Computed values

lanthanum indium germanide (La3In4Ge) (space group I4/mcm), neutral indium vacancy (V_In), 32-atom cell by r2SCAN+SOC => DOS within ~0.4 eV of E_F 0.626 states/eV per atom
Hf3Zr2S8Te2 (space group Cm), sheet, 1 layer by vdW-DF-C09 => E_vac − E_CBM 5.18 eV
Ag-In-Al compound Ag6InAl (space group R-3), (11-20) face, 3.8 Å film by HSEsol => DOS within ~0.2 eV of E_F 0.381 states/eV per atom
MoSiC2 (space group P-4m2), neutral Si-on-Mo antisite, 32-atom cell, from the pure elements by PET-OMAD-S (machine-learned potential) => ΔE_f -1.35 eV